Calculated properties

Within PBEsol ΔSCF on r2SCAN+rVV10 geometries, an O atom (in CH3Cl3MoO; bonded to C and Mo) of the adsorbed product of the step O-MoCl4* + MeOH → O-MoCl3(OMe)* + HCl (earlier: MoCl5 binds at O-H and loses Cl as HCl) on silanol-terminated SiO2 (α-cristobalite, (101) face) with 4.9 single ≡Si–OH sites per nm² (adsorbate coverage of 0.61 per nm²) (remark: its lab check passed, but had no case like this; the product may have lower forms) is found to have a core-level O 1s binding energy (from the vacuum level of the adsorbate-free surface, calibrated to one measured line) of 538.20 eV and a core-level O 1s binding-energy shift (relative to the substrate's own line) of 0.26 eV.